First-principles data

Hf₂GeTiO₈ (Cmmm, no. 65) was studied in HSE06, where its formation energy equals -3.04 eV per atom.
Within PBEsol, Sn₃Se₂I₂ (C2/m, no. 12) is found to have a formation energy of -0.54 eV per atom.
Cu₃In₂KP₂ (R3̄m, no. 166) was studied in r2SCAN, where its formation energy equals -0.09 eV per atom.
Au₂Ti (I4/mmm, no. 139) was studied in vdW-DF-cx, where its formation energy equals -0.45 eV per atom.
Within PET-MAD-S 1.6 (machine-learned potential), Al₂ZnCuAu₂Sc₂ (P4̄m2, no. 115) is found to have a formation energy of -0.57 eV per atom.
Mn₂YO₆ (P3̄1m, no. 162) was studied in BLYP (remark: doubtful: it includes the strain energy of another functional's geometry), where its formation energy equals -2.35 eV per atom.
Within r2SCAN, La₂SrBaSe₆ (Cm, no. 8) is found to have a formation energy of -2.00 eV per atom.
wurtzite BAs (P63mc) was studied in MS-PBEl, where its formation energy equals -0.08 eV per atom.
GaScN₂ (Pmc2₁, no. 26) was studied in PBEsol, where its formation energy equals -1.14 eV per atom.
TiZr₄ScSi₄ (P4/m, no. 83) was studied in r2SCAN, where its formation energy equals -0.89 eV per atom.
SnGe₃Pb₆ (I4̄m2, no. 119) was studied in HSE06, where its formation energy equals 0.25 eV per atom.
Ga₃CaGe (Cm, no. 8) was studied in r2SCAN, where its formation energy equals -0.33 eV per atom.
Pt₂Cr (Immm, no. 71) was studied in HSE06 (remark: not the ground state; doubtful), where its formation energy equals 0.20 eV per atom.
Within PBEsol, GaAu₂ (P6₃/mmc, no. 194) is found to have a formation energy of -0.11 eV per atom.
SnRhRuTi (F4̄3m, no. 216) was studied in RPA@r2SCAN, where its formation energy equals -0.65 eV per atom.
YHf2Rh3 (P4/mmm) was studied in PBEsol, where its formation energy equals -0.84 eV per atom.
Within PBEsol+D3, Mg₃BaTe₄ (Pm3̄m, no. 221) is found to have a formation energy of -0.92 eV per atom.
NaSe (Immm) was studied in r2SCAN+D3(BJ) (remark: doubtful: it includes the strain energy of another functional's geometry), where its formation energy equals -0.95 eV per atom. Experiment gives NaSe (P-62m) a formation enthalpy of -1.01 eV/atom (298 K).
MgBa₃O₄ (Pm3̄m, no. 221) was studied in PBEsol, where its formation energy equals -2.33 eV per atom.
Within PBEsol, CdScTlF₆ (P312, no. 149) is found to have a formation energy of -2.85 eV per atom.
AgZr₂Si (P4/mmm, no. 123) was studied in OFR2, where its formation energy equals -0.32 eV per atom.
Al₆Pt₄NbTa (I4/mmm, no. 139) was studied in r2SCAN+rVV10, where its formation energy equals -0.77 eV per atom.
Within HSE06, Hf2Ru (P-3m1) is found to have a formation energy of -0.36 eV per atom.
Hg₂CdSTe₂ (C222, no. 21) was studied in r2SCAN, where its formation energy equals -0.22 eV per atom.